First-principles data

According to rev-vdW-DF2//r²SCAN+rVV10, the reaction MoCl5 → MoCl4* + Cl* at a full inhibitor layer of butanethiol (bound by BuSH → C4H9S* + ½ H2; 5.9 per nm²) on bare Cu(100) slab (1.01 nm² periodic slab model) (remark: not checked against measurements; a product has no bond to the surface, and might desorb) has an energy change of reaction from isolated reactants to adsorbed products of -0.36 eV.

According to optB88-vdW//r²SCAN+rVV10, the reaction Hf(NMe2)4 → C8H23HfN4* + H* (by C-H scission; Hf(NMe2)4 = tetrakis(dimethylamido)hafnium) at a full inhibitor layer of pentanenitrile (bound by BuCN → C5H8N* + ½ H2; 2.7 per nm²), less one molecule per cell, on bare W(110) (1.48 nm² cell) (remark: not checked against measurements; other bonds change too) has an energy change of reaction from isolated reactants to adsorbed products of -1.76 eV.

At the r²SCAN+rVV10 level, the reaction MoCl5 → MoCl4* + Cl* at a full inhibitor layer of 1-octanethiol (bound by OctSH → C8H17S* + ½ H2; 5.6 per nm²), less one molecule per cell, on TiN (100), bare (1.78 nm² periodic slab model) (remark: not checked against measurements; other bonds change too; the inhibitors move aside, over an unknown barrier; the reference layer relaxed to a lower form) shows an energy change of reaction from isolated reactants to adsorbed products of -1.88 eV.

According to r²SCAN+rVV10, the reaction Ru(dmbd)(CO)3 → Ru(CO)3* + dmbd* (Ru(dmbd)(CO)3 = tricarbonyl(2,3-dimethylbutadiene)ruthenium) on Ru(0001) surface with a full monolayer of hydrogen adsorbed at fcc sites (1.01 nm² periodic slab model) (remark: not checked against measurements) has an energy change of reaction from isolated reactants to adsorbed products of -0.73 eV.

According to HSE06-D3(BJ)//r²SCAN+rVV10, the reaction HfCl4 → HfCl3* + Cl* at a full inhibitor layer of butyltrihydroxysilane (bound by Si(nBu)(OH)3 + OH* → SiC4H11O3* + H2O; 4.2 per nm²) on non-crystalline HfO2 with 6.7 surface OH groups per square nanometer (1.19 nm² periodic slab model) (remark: not checked against measurements; one patch of a glass that a learned potential made; the reference layer relaxed to a lower form) has an energy change of reaction from isolated reactants to adsorbed products of -0.18 eV.

At the optB88-vdW//r²SCAN+rVV10 level, the reaction O-H* + SiH(NMe2)3 → O-SiH(NMe2)2* + HNMe2 (SiH(NMe2)3 = tris(dimethylamino)silane) on amorphous SiO2 with a methylated surface, used as a model of SiOCH, having 2.8 Si-CH3 and 1.4 OH per square nanometer (1.45 nm² periodic slab model) (remark: not checked against measurements; one patch of a glass that a learned potential made; the slab may have a lower form) shows an energy change of reaction from isolated reactants to adsorbed products of -1.61 eV and a product desorption energy of 0.49 eV.

At the optB88-vdW//r²SCAN+rVV10 level, the reaction [C6H5O3P]H* + MoCl5 → [C6H5O3P]MoCl4* + HCl at a full inhibitor layer of phenylphosphonic acid (bound by PhPO3H2 + OH* → PC6H6O3* + H2O; 3.6 per nm²), less one molecule per cell, on non-crystalline Al2O3 with 7.2 surface OH groups per square nanometer (1.11 nm² periodic slab model) (remark: not checked against measurements; one patch of a glass that a learned potential made; the reference layer relaxed to a lower form; the slab has a lower form) shows a reaction energy between isolated reactants and isolated products of -0.19 eV.

At the optB88-vdW//r²SCAN+rVV10 level, the reaction Ru(tmm)(CO)3 → C7H5O3Ru* + H* (by C-H scission, and then H2O leaves to the gas; Ru(tmm)(CO)3 = tricarbonyl(trimethylenemethane)ruthenium) at a full inhibitor layer of butylphosphonic acid (bound by BuPO3H2 → PC4H10O3* + H*; 2.8 per nm²), less one molecule per cell, on wurtzite CoO(0001) with 5.7 bridging OH per nm² (a model of native cobalt oxide) (1.40 nm² periodic slab model) (remark: not checked against measurements; this method nearly closes the oxide's gap) shows an energy change of reaction from isolated reactants to adsorbed products of 0.00 eV and a reaction energy between isolated reactants and isolated products of 0.69 eV.

At the rev-vdW-DF2//r²SCAN+rVV10 level, the reaction Ru(EtCp)2 → Ru(EtCp)* + EtCp* (Ru(EtCp)2 = bis(ethylcyclopentadienyl)ruthenium) on Mo(110), with half a layer of O in threefold hollows (2×1) (1.12 nm² cell) (remark: not checked against measurements) shows a reaction energy from the separated reactants to the adsorbed products, with the surface annealed of -0.53 eV.

According to optB88-vdW//r²SCAN+rVV10, the reaction EtOH → OEt* + H* (by O-H scission, with the H going to the surface's N; EtOH = ethanol) on clean c-TaN(100), distorted (1.54 nm² periodic slab model) (remark: not checked against measurements; a structure isn't fully relaxed; its electronic state is in doubt; the ideal slab's distortion is peculiar to this cell) has an energy change of reaction from isolated reactants to adsorbed products of -1.76 eV.

At the optB88-vdW//r²SCAN+rVV10 level, the reaction MoCl5 → MoCl4* + Cl* at a full inhibitor layer of (dimethylamino)trimethylsilane (bound by SiMe3(NMe2) + H* → SiC3H9* + C2H7N; 2.7 per nm²), less one molecule per cell, on amorphous MoO3, OH coverage 4.1 nm⁻² (native MoOx model) (1.46 nm² periodic slab model) (remark: not checked against measurements; a surface atom is drawn up, over an unknown barrier; one patch of a glass that a learned potential made) shows an energy change of reaction from isolated reactants to adsorbed products of -1.00 eV.

At the rev-vdW-DF2//r²SCAN+rVV10 level, the reaction [C4H10O3Si]H* + MoCl5 → [C4H10O3Si]MoCl4* + HCl at a full inhibitor layer of butyltrihydroxysilane (bound by Si(nBu)(OH)3 + NH2* → SiC4H11O3* + NH3; 3.4 per nm²) on amorphous Si3N4 with 4.3×10¹⁴ cm⁻² NH2 and 4.3×10¹⁴ cm⁻² NH (1.16 nm² periodic slab model) (remark: not checked against measurements; its edge-sharing tetrahedra may be unusually reactive; one patch of a glass that a learned potential made; the slab has a lower form) shows an energy change of reaction from isolated reactants to adsorbed products of 0.16 eV and a reaction energy between isolated reactants and isolated products of 0.20 eV.